Simulation summary

We ran r2SCAN+rVV10 on BaAl3Br12 (R3c) and found that its DOS at EF is 0.78 per eV per atom.
When Rh2Au2Zn3 (R-3m) is calculated with r2SCAN, the DOS at EF is 0.23 per eV per atom.
When MnPd5Cu4 (P4/mmm) is calculated with r2SCAN, the DOS at EF is 0.33 per eV per atom.
We ran r2SCAN on Ca3MoN3 (Cmcm) and found that its DOS at EF is 0.046 per eV per atom.
When VMnRu (I4mm) is calculated with r2SCAN, the DOS at EF is 0.96 per eV per atom.
When ordered Sr0.5Ca0.5Mg (P4/mmm) is calculated with r2SCAN, the DOS at EF is 0.86 per eV per atom.
We ran r2SCAN on Ni6GaSn (P-6m2) and found that its DOS at EF is 0.59 per eV per atom.
When HfPd14Al (P4/mmm) is calculated with r2SCAN, the DOS at EF is 0.84 per eV per atom.